reaction MoO2(acac)2* → MoO2(acac)* + acac* on Mo(110) precovered with 24.0 B per nm², 1.75 nm² cell, acac: acetylacetonate; harmonic transition-state theory on r2SCAN+rVV10//rev-vdW-DF2 (remark: the same calculation in rev-vdW-DF2 missed its lab check on clean surfaces' barriers; the search may have missed a lower arrangement of the layer; the saddle is mainly another motion than the bond's breaking; may be too fast, as any rise to the separated fragments isn't counted); log10 of the reactive sticking probability at 300 °C: 0.0
monoclinic ZrO$_2$ (space group P2$_1$/c), aluminum-tantalum pair ($\mathrm{Al_{Zr}}$–$\mathrm{Ta_{Zr}}$), charge +1, spin 1/2, about C1 symmetry, nucleus: Ta with 7 O at 1.95 to 2.26 Å, part of the defect, 4.04 Å from the atom with the most spin; HSE06 hybrid DFT (remark: transition-metal guests' couplings missed their lab check; a lower, rearranged state exists; the PAW potential made test molecules' isotropic parts too large; the isotropic part lacks core polarization; in a test radical the isotropic part was over 25% off the all-electron value); ¹⁸¹Ta hyperfine matrix eigenvalue with the smallest absolute value: 0.52 MHz; tantalum-181 hyperfine A-tensor principal value of intermediate magnitude: 0.66 MHz; ¹⁸¹Ta hyperfine tensor principal value of largest magnitude: 1.38 MHz
amorphous In-Zn oxide (In:Zn = 1:5), Zn atom (neighbours O at 1.92, 1.95 and 1.98 Å; H at 1.76 Å; nearest metal Zn at 2.73 Å; 1.76 Å from the defect) at an O vacancy holding one H (charge +1; as H on metal; the missing O was bonded to 4 Zn; nearest metals Zn at 1.9 Å, Zn at 2.0 Å, Zn at 2.0 Å, Zn at 2.6 Å and In at 3.0 Å); LAK ΔSCF on r2SCAN geometries (remark: not checked against measurements; a learned potential made the glass; without the cell's charged background, about 0.2 eV higher per unit of positive charge); Zn 2p XPS binding energy shift vs. the mean over Zn atoms in the defect-free film: 0.34 eV
InP, antimony atom occupying an indium lattice site, total magnetic moment 0 μB for q = +2 and 1 μB for q = +1; DD-r2SCAN (remark: from an extrapolated curve; such barriers missed their lab check, and real ones can be far lower); classical electron capture barrier at charge +2 from the configuration coordinate diagram: 0.13 eV
Y_i in a-SiOCN:H (11% H), charge state q = +2, electron chemical potential at midgap, average over the cells' most stable sites; DD-PBE0 on r2SCAN geometries (remark: not checked against measurements; the glass is a bond-switching model); insertion energy relative to an isolated Y atom: -4.22 eV
TS2 for Al–N cleavage in AlCl2(H2O)-NHAl(OH)2(H2O) (AlN cluster model) by F⁻ in water, 3 further explicit waters, etchant at 1 mol/L, a path on which the metal first binds the new group; at this point: Al-N breaks; B3LYP-D4/C-PCM; Al–N distance to the leaving group: 3.061 Å; modulus of the imaginary frequency ω$_i$: 104 cm-1
non-crystalline In-Zn oxide of metal composition In:Zn = 2:1, Zn atom (bonded to 4 O at 1.95 to 2.03 Å), pristine structure from quench run 3; LAK on r2SCAN geometries (remark: such values missed their lab check; a learned potential made the glass); ⁶⁷Zn NQCC (C_Q): -8.4 MHz
cubic Y$_2$O$_3$ (space group Ia$\bar{3}$), germanium-vacancy pair ($\mathrm{Ge_{Y}}$–$\mathrm{V_{O}}$), charge 0, spin 1/2, on the Y site with 6 O at a mean 2.28 Å, about C1 symmetry, nucleus: O with 1 Ge at 1.92 Å and 3 Y at 2.32 to 2.43 Å, 1.92 Å from the atom with the most spin; HSE06 hybrid DFT (remark: this charge is never the stable one); smallest-magnitude principal value of the ¹⁷O hyperfine tensor: -1.61 MHz; ¹⁷O HFC principal value A$_{ii}$ (second largest in magnitude): -4.41 MHz; oxygen-17 hyperfine interaction tensor eigenvalue farthest from zero: -25.9 MHz; A$_{iso}$^core(¹⁷O): 4.85 MHz